compound & space group & case & theory & shortest Sn–Al bond length, q = 0 [Å] & magnitude of the Sn displacement from its lattice site for defect charge 0 [Å] \\
\hline
AlSb & F-43m & Sn on Sb's site & r²SCAN+rVV10 & 2.60 & 0.10 \\